First-principles data

(11-20)-oriented Ta2RuNiSi2 surface (space group R3m, No. 160), 6.1 Å film; r2SCAN+rVV10; surface energy σ 2.84 J/m²
Zn5SSe3Te (space group R3m, No. 160); r²SCAN; V/N 23.2 Å³/atom
Li2IrCl6 (space group R-3, No. 148), S incorporated on the Cl sublattice (S_Cl), 4.17% S; HSE (remark: doubtful); total spin magnetic moment of the cell 1 μ_B; largest local spin magnetic moment μ_spin 0.721 μ_B
(0 0 1)-oriented CoNi surface (space group Pnma, No. 62), 9.9 Å film; HSE03 (remark: doubtful); mean density of states in a window of roughly ±0.2 eV centred on E_F 0.292 states/eV per atom; spin polarisation of the electronic states near the Fermi level -11.09 %
Ag8Ga2Sb (space group C2/m, No. 12); MACE-MPA-0 (machine-learned potential); compression modulus 69 GPa
CoCu (space group R3m), Ni substituting for Co (site 1 of 4), 6.25% Ni; r2SCAN+rVV10; mean density of states in a window of roughly ±0.4 eV centred on E_F 0.597 states/eV per atom; spin polarisation of the electronic states near the Fermi level -51.55 %; total spin magnetic moment of the cell 27.46 μ_B; largest local spin magnetic moment μ_spin 1.923 μ_B
ZnInAsTe (space group R3m), (11-20) surface, 4.3 Å film; HSE; E_vac − E_VBM 5.67 eV
(1 1 0)-oriented MgZr2Au3 surface (space group P4/mmm, No. 123), 8.7 Å film; EAM (force field); surface energy σ 1.05 J/m²
Zr3W3Al2C4 (space group P3m1, No. 156), Ti incorporated on the Zr sublattice (Ti_Zr) (site 2 of 3), 1 in 12; HSE (remark: doubtful: it includes the strain energy of another functional's geometry); energy of substitution -0.07 eV
NbMoSe2Te2 (space group Cm, No. 8), free-standing 2D crystal, 2 layers; r2SCAN+rVV10; mean density of states in a window of roughly ±0.2 eV centred on E_F 0.627 states/eV per atom
HfSn2S3Se3 (space group R3), sheet, 1 layer; r2SCAN+D3(BJ) (remark: doubtful); E_vac − E_VBM 6.37 eV
(0 0 1)-oriented Ti3VC3 surface (space group Cmcm, No. 63), 6.5 Å film; r²SCAN; mean nearest-neighbour (NN) spacing 2.019 angstrom; separation of the film's two opposite outermost atomic planes 4.547 angstrom; smallest interatomic separation 1.935 angstrom
ScRh3B4 (space group P63/m), neutral Sc vacancy, 32-atom cell; GGA-PBEsol; mean density of states in a window of roughly ±0.4 eV centred on E_F 0.279 states/eV per atom
GaAl3Sb4 (space group Pmm2), Te substituting for Sb (next to 3 Al and 1 Ga), 1 in 16; PET-OMAD-S (machine-learned potential); energy of substitution -0.37 eV
(1 1 0)-oriented TiPd4 surface (space group I4/m, No. 87), 8.7 Å film; GGA-PBEsol; mean density of states in a window of roughly ±0.2 eV centred on E_F 0.751 states/eV per atom
ScPd2Sn (space group P63/mmc); r2SCAN+SOC (remark: doubtful: it includes the strain energy of another functional's geometry); formation energy from the elements -0.84 eV per atom
thortveitite-type yttrium disilicate, substitutional Mn on the Y site, site fraction 1/6; HSE; calculated width of the largest electronic gap close to E_F 3.171 eV; calculated highest occupied to lowest unoccupied eigenvalue gap 3.171 eV; total spin magnetic moment of the cell 4 μ_B; largest local spin magnetic moment μ_spin 3.578 μ_B
Ta2Nb5 (space group I4/mmm, No. 139); N12; mean density of states in a window of roughly ±0.2 eV centred on E_F 1.531 states/eV per atom
LaCu2GeSi (space group I4mm, No. 107); optPBE-vdW; mean density of states in a window of roughly ±0.4 eV centred on E_F 0.290 states/eV per atom
(10-10)-oriented Pb4S2SeTe surface (space group R-3m, No. 166), 6.2 Å film; HSE; surface energy σ 0.34 J/m²
(11-20)-oriented CoPd surface (space group P-6m2, No. 187), 4.0 Å film; r²SCAN; magnetization M 1.20 μB per atom
Hf3Si2 (space group P4/mbm), Pb substituting for Si, 1 in 12; r2SCAN+rVV10; energy of substitution 2.62 eV
(1 1 0)-oriented Al2GeTe surface (space group I-42d, No. 122), 10.5 Å film; PBEsol+D3; electron affinity (EA) 4.41 eV
Be2SSe (space group I-42d, No. 122), Sb incorporated on the S sublattice (Sb_S), 1 in 8; r²SCAN; lattice constant a 5.038 angstrom; cell parameter along the c axis 10.25 angstrom; average of the 4 shortest interatomic distances from the doping site 2.381 angstrom; lattice volume change on a per-atom basis 2.927 %
Ga3P2As (space group P63mc, No. 186), neutral P-site vacancy (V_P) (site 1 of 2), 36-atom cell; HSE; calculated highest occupied to lowest unoccupied eigenvalue gap 0.000 eV; largest local spin magnetic moment μ_spin 0.122 μ_B
RuI3 (space group P-31m, No. 162); r2SCAN+rVV10; mean density of states in a window of roughly ±0.4 eV centred on E_F 0.856 states/eV per atom; spin polarisation of the electronic states near the Fermi level -51.21 %; largest local spin magnetic moment μ_spin 0.636 μ_B
TiRhAs, (110)-oriented film, about 8 Å thick (on the ordered crystal's own axes); WC; electron affinity (EA) 3.82 eV
kesterite Cu2ZnSnSe4 (space group I-4, No. 82), Cd incorporated on the Cu sublattice (Cd_Cu) (site 1 of 2), 10% Cd; GGA-PBEsol; calculated highest occupied to lowest unoccupied eigenvalue gap 0.000 eV
Ni3InAl2 (space group P4/mmm), (101) surface, 11.1 Å film; GAM (remark: doubtful: it includes the strain energy of another functional's geometry); surface energy σ 2.25 J/m²
Sn3O4 (space group P21/c), Au substituting for Sn (3-fold site), 1 in 12; r2SCAN+rVV10; lattice constant a 7.635 angstrom; unit-cell parameter b 4.834 angstrom; cell parameter along the c axis 5.800 angstrom; average of the 3 shortest interatomic distances from the doping site 2.395 angstrom; lattice volume change on a per-atom basis -5.348 %
Cd6TeSe5 (space group P1, No. 1); bond-order (force field); compression modulus 60 GPa
Zn2Si3O8 (space group C2/m, No. 12), neutral native Si interstitial (Si_i), 26-atom cell, from the pure elements; r²SCAN (remark: doubtful: it includes the strain energy of another functional's geometry); formation energy E_f 4.16 eV